DFT results

- the aqueous reaction CH3C(O)OOH + H14Si9 (SMILES [SiH2]1[SiH]2[SiH2][SiH]3[SiH2][SiH]1[SiH2][SiH]3[SiH2]2) → CH3COOH + H14OSi9 (SMILES O[Si]12[SiH2][SiH]3[SiH2][SiH]([SiH2][SiH]1[SiH2]3)[SiH2]2), undissociated molecules at 1 mol/L in pure water, no explicit solvent: DLPNO-CCSD(T)/CBS//B3LYP-D4 plus ωB97M-V/SMD solvation (remark: checked against only a few measurements) Gibbs free energy of reaction at 25 °C -405.0 kJ/mol
- zinc-blende boron phosphide (F-43m), As_P, with 1 × 10²⁰ cm⁻³ of charge-neutral defects: HSE06 (partly with r2SCAN force constants) + T-matrix and Boltzmann transport (remark: the same calculation in r2SCAN missed its lab check) suppression of the phonon thermal conductivity at 300 K 59 %, 300 K thermal resistivity rise due to defects 2.7 m K/kW
- breaking of the Ge–H bond in GeH3-H by aqueous OH⁻, associative pathway, 3 additional explicit waters, etchant concentration 1 mol/L: ωB97M-V/C-PCM//B3LYP-D4 (remark: this method missed its lab check) ΔGRC relative to isolated reactants (T = 25 °C) 38.6 kJ/mol, ΔG for forming the first intermediate, an adduct, from the separate reactants at 25 °C 113.3 kJ/mol, Gibbs energy of the 2nd intermediate with respect to the infinitely separated reactants at 25 °C (bond ruptured, new group attached to the centre) 110.5 kJ/mol, G_rel of the 3rd TS (H transfer, T = 25 °C, zero at separated reactants) 104.9 kJ/mol, Gibbs energy ΔG of the post-reactive complex relative to the reactants at infinite separation (25 °C) 13.6 kJ/mol
- Si/Mo(100) (bcc) with one Si adatom per cell, surface cell area 159 Å²: r2SCAN (remark: the bare face reconstructs in this cell) average interfacial Mo-Si bond length (added atoms to substrate) 2.57 Å